Simulation summary

## hydroxylated wurtzite ZnO(0001), with 5.6 bridging OH per nm², surface Zn atom (bonded to 3 O, and to O of the adsorbate; 1.3 Å below the adsorbate-free surface's top heavy atom) beside reacted acetic acid (split into C2H3O2 (on Zn) and H (on O)), coverage 0.92 per nm²
HSE06 ΔSCF on r²SCAN+rVV10 geometries results
remark: the slab has an unscreened polarization field; the slab's own field lowers the top's lines by roughly 0.2 eV against the substrate's; other products may be lower
Zn 2p3/2 BE shift from the substrate signal: 0.17 eV

## bare non-crystalline InGaZnO4, surface Zn atom (bonded to 3 O, and to Cl of the adsorbate; 1.5 Å below the adsorbate-free surface's top heavy atom; one of 2 alike) beside reacted HCl (split into Cl (on Zn) and H (on O)), surface coverage 0.86 nm⁻²
r²SCAN ΔSCF on r²SCAN+rVV10 geometries results
remark: its lab check passed, but had no case like this; one small patch, and a learned potential made the glass; other products may be lower
Zn 2p3/2 BE shift from the substrate signal: 0.34 eV
Zn 2p3/2 XPS shift due to initial-state effects, measured from the substrate's own peak: 0.18 eV
Zn 2p3/2 core-level shift from the substrate line (final-state part only): 0.16 eV

## pristine iridium (111) substrate, Zn atom (in CH3Zn; bonded to C, and to 3 Ir of the surface) of reacted ZnMe2 (split into CH3Zn (on Ir) and CH3 (on Ir)), surface coverage 0.98 nm⁻²
PBEsol ΔSCF on r²SCAN+rVV10 geometries results
remark: not checked against measurements; other products may be lower
core-level Zn 2p3/2 binding-energy shift (relative to Zn bonded to 2 C in gaseous ZnMe2, after adding the adsorbate-free surface's work function): -2.24 eV

## α-cristobalite SiO2(101) with 4.9 single silanols per nm², Zn atom (in C2H5Zn; bonded to C, and to O of the surface) of the adsorbed product of the step O-SiMe3* + ZnEt2 → O-ZnEt* + SiMe3Et (earlier: SiMe3(NMe2) binds at O-H and loses NMe2 as HNMe2), coverage 0.61 per nm²
PBEsol ΔSCF on r²SCAN+rVV10 geometries results
remark: not checked against measurements; the product may have lower forms
core-level Zn 2p3/2 binding-energy shift (relative to Zn bonded to 2 C in gaseous ZnEt2): -0.32 eV

## bare Pnma-NiSi(010) (shortest cell edge along b), Zn atom (bonded to 2 C, and to 2 Si and Ni of the surface) of intact adsorbed ZnMe2, surface coverage 0.89 nm⁻²
RPBE ΔSCF on r²SCAN+rVV10 geometries results
remark: not checked against measurements; the thin slab distorts; the surface is metastable, as it has a lower form; at best metastable, as a reacted form is lower
core-level Zn 2p3/2 binding-energy shift (relative to Zn bonded to 2 C in gaseous ZnMe2, after adding the adsorbate-free surface's work function): -2.89 eV

## hydroxylated (0001) surface of α-Al2O3 with a bridging OH density of 15.3 nm⁻², Zn atom (bonded to 2 Cl, and to 2 O of the surface) of intact adsorbed ZnCl2, surface coverage 0.73 nm⁻²
HSE06 ΔSCF on r²SCAN+rVV10 geometries results
remark: not checked against measurements
Zn 2p3/2 binding energy shift relative to Zn bonded to 2 Cl in gas-phase ZnCl2: -4.53 eV

## bare β-Si3N4 (0001) surface, Zn atom (in C2H5Zn; bonded to C, and to 3 N and Si of the surface) of reacted ZnEt2 (split into C2H5Zn (on N and Si) and C2H5 (on Si)), surface coverage 0.67 nm⁻²
PBEsol ΔSCF on r²SCAN+rVV10 geometries results
remark: not checked against measurements; the surface is metastable, as it has a lower form; other products may be lower; less sure, as electrons probably drifted into a level that the hole pulls down
core-level Zn 2p3/2 binding-energy shift (relative to Zn bonded to 2 C in gaseous ZnEt2): -0.01 eV

## pristine tungsten (110) substrate, Zn atom (in C2H5Zn; bonded to C, and to 3 W of the surface) of reacted ZnEt2 (split into C2H5Zn (on W) and C2H5 (on W)), surface coverage 0.88 nm⁻²
r²SCAN ΔSCF on r²SCAN+rVV10 geometries results
remark: not checked against measurements; other products may be lower
core-level Zn 2p3/2 binding-energy shift (relative to Zn bonded to 2 C in gaseous ZnEt2, after adding the adsorbate-free surface's work function): -2.55 eV
initial-state part of the Zn 2p3/2 shift (relative to Zn bonded to 2 C in gaseous ZnEt2, after adding the adsorbate-free surface's work function): 0.82 eV
final-state (screening) part of the Zn 2p3/2 shift (relative to Zn bonded to 2 C in gaseous ZnEt2, after adding the adsorbate-free surface's work function): -3.37 eV